DFT results

Formula, Symmetry, Case, Method, Remark, Result
BeCd3TeS3, R3m, -, r2SCAN, -, E_f -0.75 eV atom⁻¹
CsScGeBr6, P312, +1.5% shear strain between [11-20] and [0001], r2SCAN, -, lowest optical phonon frequency at Γ (imaginary shown as negative) 21.35 1/cm; direction-averaged optical dielectric constant 3.357; orientationally averaged refractive index in the long-wavelength limit 1.832
CoPdNi4, P3m1, +2.4% uniaxial strain along [11-20], r2SCAN, -, strain averaged over the two transverse directions -0.760 %
TaNbCN, P-6m2, -, r2SCAN, -, phonon-limited basal-plane resistivity at 300 K 25.93 μΩ·cm; c-axis resistivity due to electron-phonon scattering at 300 K 81.70 μΩ·cm; λep 0.567; electronic MFP λe (T = 300 K) 3.748 nm
YInNb2O8, P2, -, PBEsol, doubtful: the cell and its end members may not have kept one structure, excess enthalpy over a mechanical mixture of P2/c InNbO4 and P2/c YNbO4 23.14 meV/atom
Ti3Cu4Si2, P-62m, -, vdW-DF3-opt1, -, volume 13.4 Å^3/atom
HfZr4Au, P4/mmm, -, r2SCAN, -, volume 22.0 Å^3/atom
RbAu3Si, R3m, "+1.5% biaxial strain in the (11-20) plane, other dimensions held", PBEsol, -, strain energy 4.525 meV/atom; average in-plane stress (tensile positive) 2.056 GPa
PbCaO2, Pnma, at 8 GPa, r2SCAN, without LO-TO splitting, ω_max(Γ) 554 1/cm
TiAl5, Cm, -, HSE12, -, calculated band gap 0.00 eV
WRe2S2Se4, Cm, -, r²SCAN+D3(BJ), doubtful: the gap is so narrow that the bands may be inverted, average electron effective mass 0.87 mₑ
K2PbSnSb2, P3m1, -, LDA, doubtful: the gap is so narrow that the bands may be inverted, average electron effective mass 0.23 mₑ
hexagonal Pd2Ge, P-62m, +1% biaxial strain in the (0001) plane, PBEsol, -, lowest optical phonon frequency at Γ (imaginary shown as negative) 61.62 1/cm
La2PtPdP2, P-6m2, -, PBEsol, -, E_f -1.38 eV atom⁻¹
Tl3TaTe4, I-43m, -, SOGGA11, -, harmonic mean of the directional hole effective masses 1.912 mₑ
RhInO4, P21/c, -, HSE06, -, volume 11.5 Å^3/atom
Sc3SnO, Pm-3m, -, SCAN, -, volume 17.4 Å^3/atom
Cs4Cd2Se3S, Cm, -, PBEsol, -, volume 36.5 Å^3/atom
YNi2Al3, P6/mmm, -, HSE06, without LO-TO splitting, ω_max(Γ) 478 1/cm
Sn3GeO8, P-4m2, at 2.5 GPa, r2SCAN, -, lowest optical phonon frequency at Γ (imaginary shown as negative) 52.53 1/cm
Ti2FeIr2PdAl2, P-4m2, -1% biaxial strain in the (001) plane, r2SCAN, -, out-of-plane strain normal to (001) 1.410 %
NbMo2, Fmmm, -, vdW-DF2, -, lowest optical phonon frequency at Γ (imaginary shown as negative) 135.2 1/cm
Cu2InGaSe2S2, Fmm2, "-2.25% uniaxial strain along [010], other dimensions held", PBEsol, -, lowest optical phonon frequency at Γ (imaginary shown as negative) 54.48 1/cm
TiPtCu2, I4/mmm, -, PBEsol, -, orientation-averaged ρλ product 10.31 10⁻¹⁶ Ω m²; ab-plane ρ × λ 7.942 10⁻¹⁶ Ω m²; ρ0 × λ (∥ c) 25.62 10⁻¹⁶ Ω m²; isotropic Poisson ratio (VRH) 0.336; aggregate compressional wave velocity VP 5.020 km/s; transverse wave speed cT in a polycrystalline solid 2.495 km/s